Computed values

With DFT (PBEsol), we obtain for the (110) surface of rock-salt SrTe (space group Fm-3m) (7.0 Å film) a surface energy of 0.68 J/m2.
Calculations on the Al2NP (11-20) surface (space group R3m) (5.2 Å thin film) with PBE+D3(BJ) (remark: doubtful: it includes the strain energy of another functional's geometry) yield a surface energy of 1.11 J/m2.
When ZnSe (F-43m) is measured, the surface energy is 0.6 J/m² ((110) face, fracture energy, fracture experiments). With DFT (PBE), we obtain for the (10-10) surface of wurtzite ZnSe (space group P63mc) (3.5 Å film) a surface energy of 0.22 J/m2.
Calculations on the (001) surface of GeSiO4 (space group P21) (7.0 Å film) with PBEsol+D3 (remark: doubtful: it includes the strain energy of another functional's geometry) yield a surface energy of 1.70 J/m2.
With SevenNet-l3i5 (machine-learned potential), we obtain for the Ni5Pt (100) surface (space group Cmmm) (3.6 Å thin film) a surface energy of 1.78 J/m2.
With SevenNet-l3i5 (machine-learned potential), we obtain for the AlGaNP (11-20) surface (space group P3m1) (8.6 Å thin film) a surface energy of 0.19 J/m2.
With PET-MAD-S 1.6 (machine-learned potential), we obtain for the ordered In0.5Ga0.5N (11-20) surface (space group R3m) (8.4 Å thin film) a surface energy of 1.47 J/m2.
With DFT (PBE), we obtain for the PdRuSi4 (11-20) surface (space group R-3m) (8.1 Å thin film) a surface energy of 1.13 J/m2.
In experiments on SiC (phase not stated), the mean surface energy is 2.8 J/m² (ceramic). Calculations on the (10-10) surface of SiC (space group P63/mmc) (12.4 Å film) with DFT (PBE) (remark: doubtful: it includes the strain energy of another functional's geometry) yield a surface energy of 2.97 J/m2.
With PET-MAD-S 1.6 (machine-learned potential), we obtain for the Ti4SiPd (11-20) surface (space group P-6m2) (6.7 Å thin film) a surface energy of 1.89 J/m2.
With DFT (r2SCAN), we obtain for the VHfN2 (11-20) surface (space group P-6m2) (7.1 Å thin film) (remark: doubtful: it includes the strain energy of another functional's geometry) a surface energy of 1.60 J/m2.
With LAK, we obtain for the SnHfS4 (110) surface (space group Imma) (10.3 Å thin film) (remark: doubtful: it includes the strain energy of another functional's geometry) a surface energy of 0.43 J/m2.
Calculations on the ordered Al0.75In0.25 (100) surface (space group I4/mmm) (4.2 Å thin film) with DFT (PBEsol) yield a surface energy of 0.81 J/m2.
With DFT (LDA), we obtain for the Al2GaNi2 (11-20) surface (space group P3m1) (4.0 Å thin film) a surface energy of 1.91 J/m2.
Calculations on the ordered Hf0.5Ti0.5N (100) surface (space group P4/nmm) (4.7 Å thin film) with DFT (PBE) yield a surface energy of 2.69 J/m2.
Calculations on the BiAgOTe (100) surface (space group P4/nmm) (4.1 Å thin film) with SevenNet-l3i5 (machine-learned potential) yield a surface energy of 0.31 J/m2.
Calculations on the Cu3Ni2 (110) surface (space group I4/mmm) (3.5 Å thin film) with DFT (PBEsol) yield a surface energy of 2.15 J/m2.
Calculations on the TiHf2CN2 (110) surface (space group I4/mmm) (8.9 Å thin film) with PET-OMat-S (machine-learned potential) yield a surface energy of 1.28 J/m2.
Calculations on the Ni5Pd2 (100) surface (space group C2/m) (8.0 Å thin film) with PET-OMat-S (machine-learned potential) yield a surface energy of 2.16 J/m2.
Calculations on the IrTiSi2 (001) surface (space group P21/m) (6.0 Å thin film) with DFT (r2SCAN) yield a surface energy of 1.97 J/m2.
Calculations on the W2Ta (10-10) surface (space group P-3m1) (11.8 Å thin film) with EAM (force field) yield a surface energy of 2.83 J/m2.
With DFT (PBEsol), we obtain for the ordered Zr0.5Ti0.5Si (100) surface (space group Pmn21) (3.7 Å thin film) (remark: doubtful: it includes the strain energy of another functional's geometry) a surface energy of 2.13 J/m2.
Calculations on the NiCoSi4 (100) surface (space group C2/m) (18.6 Å thin film) with optB88-vdW (remark: doubtful: it includes the strain energy of another functional's geometry) yield a surface energy of 1.40 J/m2.
Calculations on the ordered Cd0.5Zn0.5S (11-20) surface (space group R3m) (3.9 Å thin film) with PBE+D3(BJ) (remark: doubtful: it includes the strain energy of another functional's geometry) yield a surface energy of 0.49 J/m2.
With DFT (r2SCAN), we obtain for the hexagonal Laves phase Os2Y (10-10) surface (13.6 Å thin film) a surface energy of 2.24 J/m2.
When In (I4/mmm) is measured, the mean surface energy is 0.6 J/m². Calculations on the bcc indium metal (110) surface (16.2 Å thin film) with PBE+D3 (remark: doubtful: it includes the strain energy of another functional's geometry) yield a surface energy of 0.46 J/m2.
Calculations on the C49 titanium disilicide (001) surface (space group Cmcm) (5.3 Å thin film) with revPBE (remark: doubtful: it includes the strain energy of another functional's geometry) yield a surface energy of 1.55 J/m2.
When SiO2 (quartz, P3121) is measured, the mean surface energy is 0.78 J/m² (powder). Calculations on the (0001) facet of quartz (silicon(IV) oxide) (space group P3121) (11.0 Å thin film) with Vashishta (force field) yield a surface energy of 0.35 J/m2.
Calculations on the (11-20) surface of MoP (space group P-6m2) (6.4 Å film) with DFT (PBE) (remark: doubtful: it includes the strain energy of another functional's geometry) yield a surface energy of 2.42 J/m2.
With MS2, we obtain for the (11-20) surface of Ga2NP (space group R3m) (7.0 Å film) (remark: doubtful: it includes the strain energy of another functional's geometry) a surface energy of 0.56 J/m2.
Experimentally, GaP (F-43m) has a surface energy of 1.5 J/m² (single crystal, (110) face, indentation bend fracture). With revPBE+D3, we obtain for the wurtzite gallium monophosphide (10-10) surface (space group P63mc) (13.4 Å thin film) (remark: doubtful: it includes the strain energy of another functional's geometry) a surface energy of 0.92 J/m2.
Calculations on the FeB-type titanium monosilicide (100) surface (12.9 Å thin film) with PET-OMat-S (machine-learned potential) yield a surface energy of 2.27 J/m2.